According to r2SCAN+rVV10 with HSE06 band edges, Pbam Pb3O4(100) on F-43m InP(110) has a valence offset (film less substrate) of -0.336 eV and a conduction offset (film less substrate) of 0.0240 eV.
At the r2SCAN+U level, Ni$_4$CaO$_8$ in R$\bar{3}$m, rhombohedral shows a shear modulus of 59 GPa and a Young's modulus of 150 GPa.
According to r²SCAN, Hg$_3$Ca$_5$ in I4/mcm, tetragonal has a bulk modulus of 32 GPa.
At the r2SCAN+rVV10 level, MoSe$_2$(0001) with a NbO$_2$(100) overlayer shows a work of separation of 0.312 J/m², a shortest distance across of 3.00 Å and an interface dipole of -0.0967 eV.
According to r2SCAN+rVV10, Ga$_2$AsP(112) [zincblende (110)] with a Bi$_2$TeO$_5$(100) overlayer, lattice match 2 has a work of separation of 0.472 J/m², a shortest distance across of 1.98 Å and an interface dipole of -1.21 eV.
At the r2SCAN+rVV10 with HSE06 band edges level, ScB$_{12}$(111) on top of rhombohedral Ga$_2$O$_3$(0001) (remark: this method failed a lab check: a barrier's change between two metals on one substrate) shows an electron barrier of 1.22 eV and a hole barrier of 3.42 eV.
According to r2SCAN+rVV10, RuSi (100) deposited on LiCoO2 (0001) has a work of separation of 0.904 J/m², a shortest distance across of 2.44 Å and an interface dipole of 2.37 eV.
According to r2SCAN+rVV10, TbNiSb(110) with a GaP(110) overlayer has a work of separation of 1.48 J/m², a shortest distance across of 2.30 Å and an interface dipole of 1.15 eV.
According to r2SCAN+rVV10 with HSE06 band edges, a CaSc$_2$O$_4$(101)/AlGaN$_2$(010) [wurtzite (10-10)] junction has a valence offset (film less substrate) of -1.72 eV and a conduction offset (film less substrate) of -0.909 eV.
According to r²SCAN, SiO$_2$/HfO$_2$ (amorphous, oxide dipole layer with Al/Dy = 75/25) (remark: a learned potential made the glass) has a threshold shift of -0.002 V, an added thickness of 2.11 Å and an energy per cation from its crystalline oxide of 0.316 eV.
According to r2SCAN+rVV10, the interface between Ru(0001) and Bi$_2$O$_3$(010) (remark: this method failed a lab check: a work of adhesion's change between two substrates) has a work of separation of 1.14 J/m², a work of adhesion (at most twice the metal's surface energy) of 1.14 J/m² and a contact angle of 130 degrees.
At the r2SCAN+rVV10 level, SnTe(100) with a rhombohedral MoS$_2$(0001) overlayer shows a work of separation of 0.376 J/m², a shortest distance across of 3.50 Å and an interface dipole of 0.363 eV.